Calculated properties

Ni8Zn (Immm, orthorhombic)
functional: r²SCAN+rVV10
density: 9.29 g cm⁻³
formation energy with respect to competing phases: 23 meV per atom
crystal binding energy relative to isolated atoms: 4.59 eV/atom
Fermi-level density of states: 0.94 per eV per atom

Nb3SeI3Br4 (P3m1, trigonal)
functional: DD-r²SCANH with spin-orbit coupling
smallest vertical gap relative to the band gap Eg, both from DD-r2SCANH: 0.00 eV

Y3Zn4Si4 (Immm), (110) surface
functional: r2SCAN meta-GGA
surface energy σ: 1.0 J/m2

Na2Pb(BO3)2 (R-3, rhombohedral), (0001) facet
functional: the study of adsorption in HSE06+D4 (starting from r²SCAN's structures)
E_ads of OH (HSE06+D4): 2.36 eV

InGaO3 II
functional: HSE06 with spin-orbit coupling where it matters, averaged at 300 K, over all directions
avg. mh* at the HSE06 level: 2.57 m₀

BaSrCaWO6 (I-4, tetragonal)
functional: HSE06 hybrid DFT
average volume per atom: 14 Å³ per atom

Ce2(CN2)N2 (P-3m1), (01-11) surface
functional: r2SCAN meta-GGA
IP: 4.8 eV

TiNb3C3 (Pm-3m, cubic), (100) facet
functional: the study of adsorption in HSE06+D4 (starting from r²SCAN's structures)
ΔE_ads of H (HSE06-D4): -1.423 eV

Y5Sb3 (P63/mcm, hexagonal), (0001) facet
functional: r2SCAN meta-GGA
surface energy σ: 0.9 J/m2

HfNb5C4 (C2/m, monoclinic), compare: mixture
functional: RPBE
RPBE equilibrium volume: 13.62 Å³ per atom
ΔEf (RPBE): -0.536 eV/atom

Sc4GaS3 (I4/mmm, tetragonal)
functional: r2SCAN meta-GGA
heat of formation: -1.8 eV/atom

Ba3SrCr4(PO4)8 (C2/m)
functional: r²SCAN+U
bulk modulus K: 75 GPa

In2TeS5 (P1, triclinic), (-112) facet
functional: r2SCAN meta-GGA
surface energy σ: 0.2 J/m2

Sb2AsTe (R-3m, rhombohedral), (10-14) facet
functional: r²SCAN+rVV10
work function Φ: 4.5 eV

CdInPSe (Pmn21, orthorhombic)
functional: r2SCAN meta-GGA
computed bandgap energy: 1.0 eV

Ti2WSi2 (P4/mbm, tetragonal)
functional: r2SCAN meta-GGA
magnetic moment per atom: 0.0 μ_B/atom